Calculated properties

Formula; System; Method; Remark; log10 of the reactive sticking probability at 300 °C, assuming no blocking by the layer
reaction Mo((CH3)3CN)2(N(CH3)2)2* → Mo(CH3C(CH2)(CH3)N)((CH3)3CN)(N(CH3)2)2* + H* on Mo(110) precovered with 9.1 NH per nm²; 1.75 nm² cell; harmonic transition-state theory on RPBE//rev-vdW-DF2; "the layer rearranges into a higher form than its reference, and a lower one may exist; getting through the layer probably has a higher barrier; may be too fast, as any rise to the separated fragments isn't counted"; -47.1
the reaction Ru(PhEt)(chd)* → Ru(cyclo[C(CHCH3)CHCHCHCHCH])(chd)* + H* on Ru(0001) precovered with 0.6 PhEt per nm²; 1.59 nm² cell, PhEt: ethylbenzene, chd: 1,3-cyclohexadiene; harmonic transition-state theory on optB88-vdW//rev-vdW-DF2; "the same calculation in rev-vdW-DF2 missed its lab check on clean surfaces' barriers; any barrier to entering the layer is left out; may be too fast, as any rise to the separated fragments isn't counted"; 0.0